First-principles data

| Compound | Case | Theory | Remark | Result |
|---|---|---|---|---|
| Si(100)-p(2×2) (clean, buckled dimers) | Cl atom (in Cl3Mo; bonded to Mo, and to Si of the surface; one of 2 alike) of reacted MoCl5 (split into Cl3Mo (on Si) and 2 × Cl (on Si)), θ = 0.85 nm⁻² | r2SCAN on r2SCAN+rVV10 geometries | other products may be lower | Bader effective charge of chlorine in the ground state -0.66 e; final-state Bader charge of Cl, including the core-hole charge -0.04 e; increase in the adsorbate's Bader electron population with the core hole (an overestimate of the charge transfer) 0.29; initial-state ΔBE(Cl 2p3/2) range across like atoms (max − min) 0.19 eV |
| bare GaN(10-10) surface | Cl atom (bonded to Al, and to Ga of the surface) of intact adsorbed AlMe2Cl, θ = 1.01 nm⁻² | r2SCAN on r2SCAN+rVV10 geometries | at best metastable, as a reacted form is lower | Bader effective charge of chlorine in the ground state -0.71 e; final-state Bader charge of Cl, including the core-hole charge 0.01 e; increase in the adsorbate's Bader electron population with the core hole (an overestimate of the charge transfer) 0.22 |
| α-cristobalite SiO2(101) with 4.9 single silanols per nm² | Cl atom (in C2H7Cl2HfN2; bonded to Hf; accepting an H bond from O; one of 2 alike) of the adsorbed product of the step O-HfCl3* + Me2NNH2 → O-HfCl2(NHNMe2)* + HCl (earlier: HfCl4 binds at O-H and loses Cl as HCl), coverage 0.61 per nm² | r2SCAN on r2SCAN+rVV10 geometries | the product may have lower forms | Bader effective charge of chlorine in the ground state -0.68 e; final-state Bader charge of Cl, including the core-hole charge 0.07 e; increase in the adsorbate's Bader electron population with the core hole (an overestimate of the charge transfer) 0.13 |
| bare (0001)-oriented slab of hexagonal La2O3 | Cl atom (bonded to 2 La of the surface) of reacted SiHCl3 (split into Cl2HSi (on La and O) and Cl (on La)), θ = 0.83 nm⁻² | r2SCAN on r2SCAN+rVV10 geometries | other products may be lower | Bader effective charge of chlorine in the ground state -0.78 e |